DFT results

clean Nb(110) surface, etch step CH3Cl(g) → CH3 (on 3 Nb) + Cl (on 3 Nb) (CH3Cl breaking its C-Cl bond), 1.23 nm^2 surface supercell by r2SCAN+rVV10 (remark: a structure isn't fully relaxed) → Cl-C separation at the saddle point (bond broken in the reaction) 2.11 angstrom, lower bound on the magnitude of the transition-state imaginary frequency 83 cm^-1
clean (0001)-oriented α-Al2O3 surface, C atom (in C4H10AlO; bonded to 3 H and C; one of 2 alike) of reacted AlMe2(OiPr) (split into C4H10AlO (on Al and O) and CH3 (on Al)), surface coverage 0.73 nm⁻² by r2SCAN ΔSCF on r2SCAN+rVV10 geometries (remark: its lab check passed, but had no case like this; other products may be lower) → binding energy Eb of the carbon 1s level with respect to the vacuum level of the surface without adsorbates (calibrated to one measured line) 290.09 eV
gas-phase reaction GeH3(OEt) → GeH3(OH) + C2H4 by transition-state theory on CCSD(T)//PBE0-D3(BJ) (remark: not checked against measurements) → base-10 logarithm of the high-pressure limiting rate constant (in s⁻¹) at 200 °C -15.8, base-10 logarithm of the high-pressure limiting rate constant (in s⁻¹) at 300 °C -10.6, base-10 logarithm of the high-pressure limiting rate constant (in s⁻¹) at 400 °C -7.0
clean Ru(0001) surface, C atom (in C5H7CuO2; bonded to 3 H and C; C-C 1.51 Å) of the adsorbed product of the step Cu(acac)2 → Cu(acac)* + acac*, surface coverage 0.99 nm⁻² by r2SCAN on r2SCAN+rVV10 geometries (remark: the product may have lower forms) → ground-state q_Bader(C) -0.07 e, Bader charge of C with the core hole (hole charge included) -1.12 e, number of electrons gained by the adsorbate on core-hole formation from Bader analysis, which overestimates the charge transfer 0.67
gas-phase dissociative ionization e⁻ + Al(acac)3 → Al(acac)2 + acac⁺ (rearranged) + 2 e⁻, acac: acetylacetonato by B2GP-PLYP-D3(BJ)//ωB97X-D3(BJ) (remark: not checked against measurements) → thermochemical threshold at 0 K 13.03 eV
clean W(110) surface, surface W atom (bonded to 10 W, and to Cl of the adsorbate; level with the adsorbate-free surface's top heavy atom; one of 7 alike) beside reacted WCl5 (split into Cl3W (on W) and 2 × Cl (on W)), surface coverage 0.88 nm⁻² by r2SCAN ΔSCF on r2SCAN+rVV10 geometries (remark: its lab check passed, but had no case like this; other products may be lower) → W 4f7/2 XPS peak position on a Fermi-referenced binding-energy scale calibrated with one measured line 31.20 eV, XPS chemical shift of W 4f7/2 from the substrate component -0.19 eV, initial-state contribution to the substrate-referenced tungsten 4f7/2 binding-energy shift 0.02 eV, ΔBE_final(W 4f7/2) vs. substrate peak -0.21 eV
Si–H bond breaking by F⁻ attack on SiH2(GeH3)-H in water (cluster model for SiGe), 3 extra explicit H2O, [etchant] = 1 M, associative pathway by ωB97M-V/SMD//B3LYP-D4 (remark: this method missed its lab check) → electronic energy of the entrance-channel complex relative to the separated-reactant asymptote -19.2 kJ mol⁻¹, relative electronic energy of TS1 (Si–F bond forming, separated reactants = 0) -6.1 kJ mol⁻¹, relative electronic energy of the adduct intermediate (separated reactants set to zero) -14.0 kJ mol⁻¹, ΔEel(TS2, Si–H cleavage + H transfer) vs. separated reactants 63.0 kJ mol⁻¹, electronic energy ΔE of the product complex referenced to the free reactants -62.5 kJ mol⁻¹
amorphous In-Ga-O with In:Ga = 3:1, Ga atom (bonded to 4 O; to 5 O without the defect; 2.16 Å from the defect) at an O vacancy (charge +2; the missing O was bonded to 4 In and 1 Ga; nearest metals Ga at 2.2 Å, In at 2.2 Å, In at 2.4 Å, In at 2.5 Å and In at 2.6 Å) by HSE06 on r2SCAN geometries (remark: such values missed their lab check; a learned potential made the glass; includes a lasting rearrangement of the glass) → nuclear quadrupole coupling constant C_Q of ⁷¹Ga 26.2 MHz
bare Co(0001), ordered monolayer of the amine C18H39N (R-NH2 → RNH2*, R = octadecyl), 3.81 molecules per nm², 1 per cell by r2SCAN+rVV10 on rev-vdW-DF2 geometries (remark: this kind of calculation missed its lab check; such changes were mostly too negative) → work-function modification Δϕ due to the coating -2.66 eV
gas-phase TS for MoCl5 + Si(OCH3)(OSiH3)3 → Mo(OSi(OSiH3)3)Cl4 + CH3Cl, doublet path; second reactant: a molecular model of a methoxy group; surface modeled: silica by ωB97X-D3(BJ) → length of the forming C–Cl bond 2.57 angstrom, Mayer bond order of the forming C-Cl bond 0.35
Ti(NEtMe)4 adsorbed on α-cristobalite SiO2(101) with 4.9 single silanols per nm², undissociated, 0.61 molecules/nm² by HSE06-D3//r2SCAN+rVV10 (remark: the same calculation in r2SCAN+rVV10 missed its lab check; at best metastable, as a reacted form is lower in r2SCAN+rVV10) → energy of adsorption, negative when adsorption is favorable -1.23 eV
free-standing pristine monolayer h-BN, in a periodic sheet of 72 atoms by r2SCAN+rVV10 → total m_spin 0.00 Bohr magnetons, radius of the widest straight channel through the sheet (to the nuclei) 1.44 Å, out-of-plane buckling 0.01 Å
ZnO, N atom occupying an O lattice site neighboring a vacant Zn site (N_O–Va_Zn), most stable geometry for each charge state by DFT (r2SCAN) (remark: not checked against measurements) → (+/2-) charge transition level above the VBM 0.81 eV, pressure coefficient of ε(+1/-2) − EV -24 meV/GPa, d(EC − ET)/dp, +1/-2 level 35 meV/GPa
amorphous HfO2 on amorphous InGa3Zn2O8, Hf atom (bonded to 8 O at 2.04 to 2.57 Å; 3.4 Å into the amorphous HfO2 from the interface) in a stack by HSE06 ΔSCF (remark: atoms' shifts narrowly missed their lab check; one small model of the interface; the frozen core made Hf's shifts 21% too large in test molecules) → Hf 4f CLS vs. mean BE inside a-HfO2 0.15 eV
O vacancy holding one H in amorphous In-Ga oxide (In:Ga = 1:1), EF − E_CBM = 0, vs. ½O2 and ½H2 by DFT (r2SCAN) (remark: a learned potential made the glass; not checked against measurements) → σ(E_f) over sites, q = +1 0.37 eV
gas-phase reaction Ir(MeCp)(cod) → Ir(cod) + MeCp, cod: 1,5-cyclooctadiene by a collision-limit estimate on ωB97M(2)//PBE0-D3(BJ) with Lindemann falloff (remark: not checked against measurements; far from the other functionals) → log10 of the upper-bound first-order rate constant (s⁻¹) at 300 °C under 100 Pa of N2 -25.5